First-principles data

Within r2SCAN meta-GGA, Ba$_{4}$S$_{3}$Cl$_{2}$ (Cmcm) is found to have a ΔH$_{f}$ of -2.50 eV atom⁻¹.
Within r2SCAN+rVV10, NaHg3O3I (R-3) is found to have a ΔH$_{f}$ of -0.60 eV atom⁻¹.
Within r2SCAN meta-GGA, Rb$_{2}$LiFe$_{2}$S$_{4}$ (C2/m) is found to have a ΔH$_{f}$ of -1.13 eV atom⁻¹.
Within DFT (PBE), Hf$_{2}$GeO$_{6}$ (P2$_{1}$/c) is found to have a ΔH$_{f}$ of -2.78 eV atom⁻¹.
Within r2SCAN meta-GGA, Ba$_{8}$PdTe$_{5}$O$_{24}$ (R3m) is found to have a ΔH$_{f}$ of -2.07 eV atom⁻¹.
Cs$_{2}$PtIrO$_{4}$ (C2/m) was studied in r2SCAN meta-GGA, where its ΔH$_{f}$ equals -1.11 eV atom⁻¹.
Within r2SCAN meta-GGA, Lu$_{2}$Co$_{15}$Ni$_{2}$ (R$\bar{3}$m) is found to have a ΔH$_{f}$ of -0.09 eV atom⁻¹.
Within r2SCAN+rVV10, Y$_{2}$Th$_{6}$C (I4/mmm) is found to have a ΔH$_{f}$ of -0.02 eV atom⁻¹.